Simulation summary

According to HSE, a RbHgSbSe3(001) slab (P21/c, no. 14) (outermost layer Hg, subsurface Se, from the bulk band edges) has an EA of 3.0 eV. At the HSE level, a CsDyZnSe3(010) slab (Cmcm, no. 63) (outermost layer Cs, subsurface 2 Se, from the bulk band edges) (remark: 4f levels left out) shows an EA of 0.7 eV. At the r²SCAN level, an ordered In0.125Ga0.875N(001) slab (Cm, no. 8) (outermost layer InGaN2, subsurface Ga2N2, from the bulk band edges) shows an EA of 3.5 eV. At the r²SCAN level, the (100) surface of sulvanite Cu3NbS4 (P-43m) (ending in half a plane of Cu over 2 S, from the bulk band edges) shows an EA of 3.0 eV. According to HSE, the (110) surface of Ca5Te3O14 (Cmce) (ending in O over O and 2 O, from the bulk band edges) has an EA of 5.2 eV. At the r²SCAN level, a BaAg2O2(001) slab (I41/amd, no. 141) (outermost layer half a plane of Ag, subsurface O, from the bulk band edges) shows an EA of 1.9 eV. At the r²SCAN level, a skutterudite Co2Ge3S3(01-12) slab (outermost layer S, subsurface Ge, from the bulk band edges) shows an EA of 4.1 eV. According to HSE, a Hg2SnSe4(110) slab (I-4, no. 82) (outermost layer half a plane of Se, subsurface Se and HgSn, from the bulk band edges) has an EA of 5.3 eV. According to r²SCAN, a Ga4SnO8(71-1) slab (C2/m, no. 12) (outermost layer Ga4SnO8, subsurface Ga4SnO8, from the bulk band edges) has an EA of 5.2 eV. According to r²SCAN, the (100) surface of Zr3N4 (Pnma) (ending in ZrN over N, from the bulk band edges) has an EA of 3.4 eV. At the r²SCAN level, an Ag2Cr2GeS6(13-1) slab (C2/m, no. 12) (outermost layer 3 S, subsurface Ag2Cr2Ge, from the bulk band edges) shows an EA of 4.5 eV. According to HSE, the (110) surface of MgZn2BeO4 (I-42m) (ending in MgBeO2 over O, from the bulk band edges) has an EA of 2.8 eV. According to r²SCAN, a Ba3Sc4O9(01-12) slab (R-3m, no. 166) (outermost layer O, subsurface Ba, from the bulk band edges) has an EA of 0.5 eV. At the r²SCAN level, a K2Y4Cu4Se9(001) slab (C2/m, no. 12) (outermost layer Cu, subsurface Se, from the bulk band edges) shows an EA of 3.9 eV. According to HSE, a CdS(01-12) slab (R3m, no. 160) (outermost layer half a plane of Cd, subsurface S and S, from the bulk band edges) has an EA of 4.6 eV. Measurements on CdS (P63mc) find an electron affinity of 4.5 eV. According to r²SCAN, a BaCu4S3(100) slab (Cmcm, no. 63) (outermost layer BaCu4S3, subsurface BaCu4S3, from the bulk band edges) has an EA of 3.7 eV. At the r²SCAN level, the (11-20) surface of KAlSiO4 (P31c) (ending in O over KAlSiO, from the bulk band edges) shows an EA of 2.8 eV. According to HSE, a Sr2Cu(PO4)2(310) slab (C2/m, no. 12) (outermost layer 2 O, subsurface O, from the bulk band edges) has an EA of 3.9 eV. According to HSE, a CuNiCr2O8(100) slab (C2/m, no. 12) (outermost layer O, subsurface O and Cr, from the bulk band edges) has an EA of 6.3 eV. At the HSE level, an In2ZrF6(110) slab (C2/m, no. 12) (outermost layer In, subsurface F, from the bulk band edges) shows an EA of 2.5 eV. According to HSE, a weberite-type Ag2NiGaF7(011) slab (outermost layer F (out of 3 F), subsurface F, 2 F, AgNi2Ga, 2 F, F, 3 F and F, from the bulk band edges) has an EA of 5.0 eV. According to r2SCAN+rVV10, the (010) surface of K2PdP2 (Cmcm) (ending in K over 2 P, from the bulk band edges) (remark: The ionisation energy lies outside the usual range, so it may be wrong) has an EA of 0.7 eV. According to HSE, the (0001) surface of Bi2Ge2S5 (P-3m1) (ending in S over Bi, from the bulk band edges) has an EA of 4.9 eV. According to HSE, a C22H34Co2N2O20(100) slab (P-1, no. 2) (outermost layer O (out of CO), subsurface half a plane of H, O, CO, half a plane of H, H, C (out of CO) and C, from the bulk band edges) has an EA of 3.5 eV.